Simulation summary

DD-RSH-CAM run on orthorhombic YF3, phosphorus in an interstitial position finished: minimum P–F interatomic distance in charge state +5 = 1.57 Å, minimum P–F interatomic distance in charge state +3 = 1.60 Å, minimum P–F interatomic distance in charge state +1 = 1.67 Å, minimum P–F interatomic distance in charge state 0 = 1.71 Å, minimum P–F interatomic distance in charge state -1 = 1.69 Å, minimum P–Y interatomic distance in charge state -3 = 2.75 Å